Computed values

Crystal & Case & Functional & Remark & Stable charge across the gap of Si0.5Ge0.5 [e] \\
\hline
Si_2Ge≡Ge• dangling bond with added F, near the SiO2/relaxed Si0.5Ge0.5(001) interface & at a depth of 0.5 Å in the Si0.5Ge0.5 from interface 2 & TASK & one site in one model; shallow levels aren't counted; a lower structure may be missing & 0.00 \\